DFT results

We ran PBE on a freestanding sheet of Bi2 Ge1 Te4 and found that its ionization energy is 5.21 eV.

We ran PBEsol on a freestanding sheet of Ga1 In1 Se2 (strained +4% along both in-plane axes) and found that its ionization energy is 5.81 eV.

When a freestanding sheet of Bi2 S3 (strained +1.2% along both in-plane axes) is calculated with HSE06@PBE, the ionization energy is 6.82 eV.

When a freestanding sheet of Hf1 S2 Se2 Sn1 is calculated with HSE06 (remark: doubtful: the step to a band edge, which was taken from another method's bands, may not hold here), the ionization energy is 6.29 eV.

When a sheet of AuBr is calculated with HSE06, the ionization energy is 6.59 eV.

When a freestanding sheet of Bi2 Te3 (+2% uniaxial strain along the shortest lattice vector) is calculated with PBEsol, the ionization energy is 5.44 eV.

We ran PBEsol+D3 on a freestanding sheet of Ge1 I4 Sn1 (strained -1.5% along both in-plane axes) and found that its ionization energy is 5.62 eV.

When a sheet of SnSSe is calculated with PBE, the ionization energy is 6.07 eV.

When a freestanding sheet of Sb1 Sc1 Se1 Te2 (strained -2.4% along both in-plane axes) is calculated with HSE06 (remark: doubtful), the ionization energy is 5.90 eV.

When a freestanding sheet of Pb1 Se1 is calculated with PBE (remark: doubtful), the ionization energy is 6.39 eV.

When a freestanding sheet of Au1 H1 O2 (-1.5% uniaxial strain along the shortest lattice vector) is calculated with PBEsol (remark: doubtful), the ionization energy is 6.46 eV.

When a freestanding sheet of Bi1 In1 Se4 Sn1 is calculated with LDA (remark: doubtful), the ionization energy is 5.82 eV.

We ran HSE03 on a freestanding sheet of S1 Se3 Sn1 Zr1 (+3.6% uniaxial strain along the shortest lattice vector, other dimensions fixed) and found that its ionization energy is 6.46 eV.

We ran r²SCAN on a sheet of Zr2N2ClBr (remark: doubtful) and found that its ionization energy is 6.63 eV.

When a sheet of GeSb2Se4 (-2% uniaxial strain in its plane, at right angles to a shortest lattice vector) is calculated with rev-vdW-DF2 (remark: doubtful), the ionization energy is 4.99 eV.

We ran rev-vdW-DF2 on a sheet of WMoSe3Te (+1.5% uniaxial strain along a shortest lattice vector, other dimensions held) (remark: doubtful) and found that its ionization energy is 5.53 eV.

We ran PBE on a freestanding sheet of S2 Sb2 Sn1 Te2 (remark: doubtful: the k-points may have missed a band edge, or a crossing of bands) and found that its ionization energy is 5.14 eV.

When a freestanding sheet of Mo1 Te4 W1 (strained -0.75% along both in-plane axes) is calculated with HSE06@PBE, the ionization energy is 4.87 eV.

We ran PBEsol on a sheet of HfS2 (+1.5% biaxial strain in its plane) and found that its ionization energy is 6.42 eV.

We ran HSE06@PBE on a freestanding sheet of Mo1 Se4 W1 and found that its ionization energy is 5.33 eV.

We ran PBE on a sheet of MoTe2 (+1.6% uniaxial strain in its plane, at right angles to a shortest lattice vector) and found that its ionization energy is 4.92 eV.

When a sheet of ZrSnN2Cl2 is calculated with PBEsol, the ionization energy is 7.01 eV.

When a sheet of In2TeSe is calculated with r²SCAN (remark: doubtful), the ionization energy is 5.97 eV.

When a freestanding sheet of Te2 W1 is calculated with MS2, the ionization energy is 4.84 eV.